Calculated properties

Crystal	System	Method	Remark	Result
otherwise clean Si(001)-2×1, strained by +1.5% in its plane	reaction BH2* → BH* + H* (decomposition of an adsorbed fragment; the group's H moves to a surface Si atom that is three or more bonds from its site, and its B atom bonds to a surface Si atom that is two bonds from its site) at the two atoms of one dimer (Si-BH2 and Si-H), 2.44 nm² cell	transition-state theory on HSE06-D3(BJ)//r2SCAN+rVV10	r2SCAN+rVV10 missed its lab check on barriers; a bare dimer is flat rather than buckled in some state; a spin crossing wasn't calculated; on this stretched face a flat dimer may be lower; other bonds change too; the surface rearranged as it relaxed	log k (base 10, s⁻¹), 400 °C -0.6; log k (base 10, s⁻¹), 600 °C 2.6; log k (base 10, s⁻¹), 800 °C 4.7; log k (base 10, s⁻¹), 1000 °C 6.1
gas-phase reaction Al(N(CH3)2)2Br → Al(N(CH3)2)2 + Br	-	RPBE//PBE0-D3(BJ)	not checked against measurements	enthalpy change for the reaction at 298 K 391.0 kJ mol⁻¹
bare TiN(100) surface	inhibitor layer of pyrrole (bound by pyrrole → C4H4N* + ½ H2), cell footprint 1.78 nm²	r2SCAN+rVV10	this method missed its lab check on layers' densities and losses	reaction energy per molecule for raising the grafting density from 0 to 0.6 nm⁻² -1.28 eV; reaction energy per molecule for raising the grafting density from 0.6 to 1.1 nm⁻² -1.31 eV; reaction energy per molecule for raising the grafting density from 1.1 to 1.7 nm⁻² -1.22 eV; reaction energy per molecule for raising the grafting density from 1.7 to 2.2 nm⁻² -1.27 eV; reaction energy per molecule for raising the grafting density from 2.2 to 3.4 nm⁻² -1.11 eV; reaction energy per molecule for raising the grafting density from 3.4 to 3.9 nm⁻² -0.70 eV
α-cristobalite SiO2(101) with 4.9 single silanols per nm²	loss peak (mostly the O-H stretch of OH bonded to Si) in the infrared difference spectrum (after less before, reacting groups only, field normal to the surface, 20 cm-1 line width) of the step O-H* + Si(nPr)Cl3 → O-SiCl3* + C3H8, 1.6 nm² cell	r2SCAN+rVV10	not checked against measurements; the product may have lower forms	IR int. loss (normalized per cell, height-matched single line) 6.3 km/mol